Calculated properties

At the r2SCAN level, substitutional Ta on the Si site at the C core of the vacancy Frank partial in C1 Si1 [P63mc, No. 186] (4H polytype, b = 1/4[0001], line direction ⟨11-20⟩, fault plane (0001), lowest-energy core found, one defect every 12.3 Å along the line) shows a nearest-neighbor distance of Ta at the dislocation core, charge state +1 of 2.00 Å, a q_Löwdin(Ta) at the dislocation core, defect charge q = +1 of 1.21 e, a separation between the most favourable binding site and the centre of the dislocation core in charge state +1 of 2.4 Å and an excess Voronoi cell volume in the defect-free core at its preferred segregation site (charge state +1) of 10.4 %. According to HSE06, Si at the Ga position next to Cu at the Ga position in zinc-blende GaAs (most stable geometry for each charge state) has a lowest principal value of the force dipole tensor at defect charge q = 0 (positive when it dilates the crystal) of -7.9 eV, an intermediate eigenvalue of the elastic dipole tensor in charge state 0 (positive for lattice expansion) of -2.3 eV and an elastic dipole tensor, max. principal value (q = 0, > 0 for expansion) of -1.3 eV. At the r²SCAN+rVV10 level, the reaction O-WF4(OH)* + H2O → O-WF3(OH)2* + HF (co-reactant's ligand exchange; following O-H* + WF6 → O-WF5* + HF and then O-WF5* + H2O → O-WF4(OH)* + HF; the grafted W is bonded to one O of the surface) on α-cristobalite SiO2(101) with 4.9 single silanols per nm² (1.63 nm² cell) shows a slab HOMO energy vs. vacuum before reaction of -8.62 eV, a vacuum-referenced LUMO level of the slab prior to the reaction of -4.70 eV, an ε_HOMO of the product slab relative to the vacuum level after removal of any volatile product of -8.49 eV and an E_LUMO of the reacted slab vs. vacuum (any gas-phase product removed) of -4.59 eV. According to DD-PBE0 on HSE06 geometries, a Li interstitial defect next to a substitutional Pt impurity in c-Si (charge -1, spin 1, about Cs symmetry, nucleus: Si with 4 Si at 2.35 to 2.37 Å, 3.7 Å from the atom with the most spin, mean of 2 alike) (remark: the ground state is unsure; sensitive to the k-mesh; rough, as it's sensitive to the k-mesh; the isotropic part lacks core polarization) has an isotropic ²⁹Si hyperfine parameter A_iso of -17.8 MHz and a b(²⁹Si) (A∥ = a + 2b) of -1.89 MHz. At the harmonic transition-state theory on r²SCAN+rVV10//rev-vdW-DF2 level, the reaction Ni(acac)2* → Ni(acac)* + acac* on Al/Ni-terminated NiAl(110) precovered with 11.0 H per nm² (1.64 nm² cell, acac: acetylacetonate) (remark: the same calculation in rev-vdW-DF2 missed its lab check on clean surfaces' barriers; the saddle has no imaginary mode on a rigid slab; DFT didn't follow the whole path; the saddle is mainly another motion than the bond's breaking; may be too fast, as any rise to the separated fragments isn't counted) shows a log10 of the forward rate coefficient in s⁻¹ at 200 °C of 4.4, a log10 of the forward rate coefficient in s⁻¹ at 300 °C of 5.9, a log10 of the forward rate coefficient in s⁻¹ at 400 °C of 7.0 and a log10 of the reactive sticking coefficient at 300 °C, neglecting site blocking by the layer of 0.0. At the r²SCAN ΔSCF on HSE06 geometries level, an N atom (bonded to 3 Si at 1.76 to 1.86 Å; 5.2 Å from the defect's centre; 0.1 Å into the amorphous Si3N4 from the interface) at interstitial H (charge +1; 0.4 Å into the Si from the interface) in a stack of Si3N4 on (001) silicon (remark: atoms' shifts narrowly missed their lab check; one small model of the interface) shows a N 1s BE shift (reference: mean peak position inside the amorphous Si3N4, defect absent) of -0.07 eV. At the rev-vdW-DF2//r²SCAN+rVV10 level, the reaction HCl(g) → Cl(surface) + 1/2 H2(g) on initially bare Ir(100), after adsorbing 6.8 Cl per nm² (1.18 nm² cell) (remark: r2SCAN+rVV10 missed its lab check) shows a mean differential reaction energy over the range from zero to this coverage of -1.18 eV. At the RPBE level, Nb_3 cluster adsorbed on Co(0001) (lowest-energy geometry found, no chemical reaction with the support) (remark: the same calculation in r2SCAN+rVV10 missed its lab check) shows an energy gain per atom on clustering of isolated adatoms (positive if clustering is favourable) of 0.14 eV, a binding energy of one atom to the rest of the adsorbed cluster, relative to an isolated adatom (positive if bound) of 0.47 eV, an energy per atom relative to the bulk metal of 1.00 eV and a mean adsorption energy per atom relative to free atoms (positive = exothermic) of 5.38 eV.